First-principles data

The (111) surface of TaN (Fm-3m) (17.8 Å slab, cut between atomic planes 1.27 Å apart, with Ta outermost on one side and N on the other, reconstructed in a cell of 3.11 × 5.38 Å, on the side cut with Ta outermost, for the Ta atom 0.81 Å below the outermost atom) was studied in r²SCAN (remark: in r2SCAN the structure is unstable, or nearly so, even before it's strained; may depend on the slab's thickness; the slab may have begun to change phase, so it may depend on the thickness; the clean faces are a reconstruction, which may need heat to form; the slab has begun to turn into another phase), where its Bader charge equals 1.35 e and its closest Ta-N contact equals 1.999 angstrom.